| formula | system | theory | remark | ΔG‡ component at 25 °C from the electronic energy in vacuum [kJ/mol] | continuum solvation contribution to the Gibbs energy of activation at 25 °C [kJ/mol] | ΔZPE term of the free-energy barrier ΔG‡ at 25 °C [kJ/mol] | thermal correction to ΔH‡ at 25 °C (ZPE not included) [kJ/mol] | −TΔS contribution to ΔG‡ at 25 °C [kJ/mol] |
|---|---|---|---|---|---|---|---|---|
| the aqueous cleavage of the Si-Si bond of Si(OH)3-SiF3 (a cluster model of silicon) by HF2⁻ | 3 further explicit waters, etchant at 1 mol/L, associative path | ωB97M-V/SMD//B3LYP-D4 | this method missed its lab check | -137.9 | 100.2 | 9.0 | -0.4 | 54.5 |